DFT results

r2SCAN meta-GGA gives Np2O2Te (I4/mmm, tetragonal) an electron density-of-states effective mass of 4.5 m0, an effective DOS N_c (T = 300 K) of 2.4e+20 cm^-3, an energy of the next same-spin conduction band above the lowest conduction band of 0.01 eV, a valence-band hole effective mass of 7.6 m0, a m_dh* of 19 m0 and a valence band effective density of states N_v at 300 K of 2.1e+21 cm^-3.

r2SCAN meta-GGA gives SrCl2O6 (Fdd2, orthorhombic) an electron density-of-states effective mass of 3.6 m0, an effective DOS N_c (T = 300 K) of 1.7e+20 cm^-3, an energy distance from the lowest conduction band to the next of 0.00 eV, a valence-band hole effective mass of 8.4 m0, a m_dh* of 11 m0 and a valence band effective density of states N_v at 300 K of 9.5e+20 cm^-3.

r2SCAN meta-GGA predicts that Tutton salt K2Zn(SeO4)2·6H2O has an electron density-of-states effective mass of 0.60 m0, an effective DOS N_c (T = 300 K) of 1.2e+19 cm^-3, an energy distance from the lowest conduction band to the next of 0.62 eV, a valence-band hole effective mass of 9.0 m0, a m_dh* of 6.9 m0 and a valence band effective density of states N_v at 300 K of 4.6e+20 cm^-3.

r2SCAN+rVV10 predicts that (C4H10N2)(C6H6O2) (P-1, triclinic) has an electron density-of-states effective mass of 6.4 m0, an effective DOS N_c (T = 300 K) of 4e+20 cm^-3, an energy distance from the lowest conduction band to the next of 0.77 eV, a valence-band hole effective mass of 8.0 m0, a m_dh* of 8.8 m0 and a valence band effective density of states N_v at 300 K of 6.6e+20 cm^-3.

r2SCAN+rVV10 predicts that NpOI (P4/nmm) has an electron density-of-states effective mass of 11 m0, an effective DOS N_c (T = 300 K) of 9.3e+20 cm^-3, an energy of the next same-spin conduction band above the lowest conduction band of 0.00 eV, a valence-band hole effective mass of 9.1 m0, a m_dh* of 14 m0 and a valence band effective density of states N_v at 300 K of 1.3e+21 cm^-3.

r2SCAN meta-GGA gives HfMnNa2S4 (P2/m, monoclinic) an electron density-of-states effective mass of 1.4 m0, an effective DOS N_c (T = 300 K) of 4.2e+19 cm^-3, an energy of the next same-spin conduction band above the lowest conduction band of 0.56 eV, a valence-band hole effective mass of 1.6 m0, a m_dh* of 2.8 m0 and a valence band effective density of states N_v at 300 K of 1.2e+20 cm^-3.

r2SCAN+rVV10 gives C16H10HgN4S4 (C2, monoclinic) an electron density-of-states effective mass of 3.0 m0, an effective DOS N_c (T = 300 K) of 1.3e+20 cm^-3, an energy distance from the lowest conduction band to the next of 0.28 eV, a valence-band hole effective mass of 10 m0, a m_dh* of 8.7 m0 and a valence band effective density of states N_v at 300 K of 6.4e+20 cm^-3.

r2SCAN+U predicts that Sr2CoNbO6 (Fm-3m) has an electron density-of-states effective mass of 4.9 m0, an effective DOS N_c (T = 300 K) of 2.7e+20 cm^-3, an energy distance from the lowest conduction band to the next of 0.00 eV, a valence-band hole effective mass of 4.0 m0, a m_dh* of 17 m0 and a valence band effective density of states N_v at 300 K of 1.7e+21 cm^-3.

r2SCAN meta-GGA gives LaSi2P6 (Cmc2_1, orthorhombic) an electron density-of-states effective mass of 1.9 m0, an effective DOS N_c (T = 300 K) of 6.8e+19 cm^-3, an energy distance from the lowest conduction band to the next of 0.00 eV, a valence-band hole effective mass of 2.2 m0, a m_dh* of 2.6 m0 and a valence band effective density of states N_v at 300 K of 1.1e+20 cm^-3.

r2SCAN meta-GGA predicts that IrKF5 (C2/c, monoclinic) has an electron density-of-states effective mass of 41 m0, an effective DOS N_c (T = 300 K) of 6.7e+21 cm^-3, an energy of the next same-spin conduction band above the lowest conduction band of 0.00 eV, a valence-band hole effective mass of 5.4 m0, a m_dh* of 12 m0 and a valence band effective density of states N_v at 300 K of 1.1e+21 cm^-3.

r2SCAN meta-GGA predicts that LuPbF5 (C2/c, monoclinic) has an electron density-of-states effective mass of 1.2 m0, an effective DOS N_c (T = 300 K) of 3.4e+19 cm^-3, an energy distance from the lowest conduction band to the next of 0.16 eV, a valence-band hole effective mass of 4.5 m0, a m_dh* of 6.3 m0 and a valence band effective density of states N_v at 300 K of 4e+20 cm^-3.

r2SCAN+rVV10 predicts that AgNpCl6 (R-3) has an electron density-of-states effective mass of 11 m0, an effective DOS N_c (T = 300 K) of 9.4e+20 cm^-3, an energy of the next same-spin conduction band above the lowest conduction band of 0.01 eV, an exchange splitting between the conduction band minima of the two spin channels of 0.87 eV, a valence-band hole effective mass of 2.7 m0 and a m_dh* of 4.0 m0.

r2SCAN meta-GGA gives RhSr2H7 (C2/c, monoclinic) an electron density-of-states effective mass of 1.9 m0, an effective DOS N_c (T = 300 K) of 6.4e+19 cm^-3, an energy distance from the lowest conduction band to the next of 0.22 eV, a valence-band hole effective mass of 3.5 m0, a m_dh* of 4.1 m0 and a valence band effective density of states N_v at 300 K of 2.1e+20 cm^-3.

r2SCAN meta-GGA gives Gd3BiO4Cl4 (Amm2) an electron density-of-states effective mass of 3.3 m0, an effective DOS N_c (T = 300 K) of 1.5e+20 cm^-3, an energy of the next same-spin conduction band above the lowest conduction band of 0.07 eV, an exchange splitting between the conduction band minima of the two spin channels of 0.24 eV, a valence-band hole effective mass of 1.6 m0 and a m_dh* of 0.99 m0.

r2SCAN meta-GGA gives NpB12H12 (P1, triclinic) an electron density-of-states effective mass of 11 m0, an effective DOS N_c (T = 300 K) of 9.2e+20 cm^-3, an energy of the next same-spin conduction band above the lowest conduction band of 0.00 eV, an exchange splitting between the conduction band minima of the two spin channels of 0.17 eV, a m_dh* of 12 m0 and a valence band effective density of states N_v at 300 K of 1e+21 cm^-3.

r2SCAN meta-GGA gives SnBiAcO6 (P-31c, trigonal) an electron density-of-states effective mass of 0.48 m0, an effective DOS N_c (T = 300 K) of 8.4e+18 cm^-3, an energy distance from the lowest conduction band to the next of 0.58 eV, a valence-band hole effective mass of 2.7 m0, a m_dh* of 9.3 m0 and a valence band effective density of states N_v at 300 K of 7.1e+20 cm^-3.